- BeZnO2 (I-42d), (110) surface, 4.5 Å film: DFT (LDA) electron affinity χ 3.86 eV
- chalcopyrite-type zinc silicon diphosphide, neutral Si on the Zn site (SiZn), 32-atom supercell, referenced to the pure elements: r2SCAN+D3(BJ) (remark: doubtful: it includes the strain energy of another functional's geometry) E_form 2.36 eV
- TiGe2O6 (C2, no. 5): DFT (PBEsol) (remark: doubtful) harmonic mean of the directional hole effective masses 3.958 mₑ
- zinc-blende copper monochloride(1 1 0) surface, thickness t = 11.2 Å: r2SCAN+D3(BJ) electron affinity χ 3.73 eV